DFT results

At the PBE+D3(BJ) level, trigonal Al6As2PSb3 (space group P31m, No. 157) shows a hole effective mass (harmonic mean over directions) of 0.249 m_0 and an alloy formation enthalpy from the P3m1 parent compounds Al2AsSb and Al2PSb of -1.433 meV atom⁻¹. According to DFT-PBEsol, MgAs2O6 (space group C2/m) has a hole effective mass (harmonic mean over directions) of 3.033 m_0, a Hill shear modulus of 36.59 GPa, an isotropic Young's modulus in the Voigt–Reuss–Hill (VRH) scheme of 89.15 GPa, a maximum phonon frequency at Γ (simulation cell) of 937.4 cm⁻¹, a νH of 0.218 and a polycrystalline longitudinal elastic wave velocity vl of 5.033 km s⁻¹. According to DFT (r2SCAN), MgTiO3 (space group C2/m) has a hole effective mass (harmonic mean over directions) of 2.294 m_0. According to AM05, cubic ordered CsI0.25Br0.75 (space group Im-3m, No. 229) has a hole effective mass (harmonic mean over directions) of 0.985 m_0, a Hill shear modulus of 8.19 GPa, an isotropic Young's modulus in the Voigt–Reuss–Hill (VRH) scheme of 20.42 GPa, a maximum phonon frequency at Γ (simulation cell) of 80.17 cm⁻¹, an alloy formation enthalpy from the Pm-3m parent compounds CsBr and CsI of 12.67 meV atom⁻¹ and a νH of 0.247. According to DFT-PBEsol, monoclinic ZrGeSi4N8 (space group Pm, No. 6) has a hole effective mass (harmonic mean over directions) of 1.166 m_0. At the DFT-PBEsol level, trigonal MoW2O9 (space group P-3m1, No. 164) (remark: doubtful: the gap is so narrow that the bands may be inverted) shows a hole effective mass (harmonic mean over directions) of 1.694 m_0. According to mBJ, monoclinic ordered CdSe0.25S0.5Te0.25 (space group Pm, No. 6) has a hole effective mass (harmonic mean over directions) of 0.423 m_0. At the DFT-PBE level, pyrite titanium(IV) oxide shows a hole effective mass (harmonic mean over directions) of 0.774 m_0. In the lab, TiO2 (anatase, I41/amd) shows a hole mass of 0.8 m_e (298 K).